Simulation summary

r²SCAN predicts that a La₂Ni₄GeSb₃(100) slab (P4mm) (nonmagnetic calculation) has a surface energy of 0.9 J/m2.